{"formula": "amorphous InGaZnO4 of low density (5.53 g/cm³)", "case": "O atom (bonded to 2 In and 2 Ga; 3.30 Å from the defect) at interstitial H (charge -1; as H on metal; nearest metals In at 1.8 Å, In at 2.1 Å, Zn at 2.9 Å, In at 3.4 Å and In at 3.5 Å)", "xc": "LAK on r2SCAN geometries", "remark": "such values missed their lab check; a learned potential made the glass; usually not the lowest form at this charge", "¹⁷O NMR quadrupolar coupling parameter C_Q [MHz]": 2.54}